Computed values

BEEF-vdW gives Hf2NbGe2 (P4/mbm) an average volume per atom of 18 Å3/atom.

r2SCAN meta-GGA gives Cu₃Ni₂ (P-3m1) an average volume per atom of 12 Å3/atom.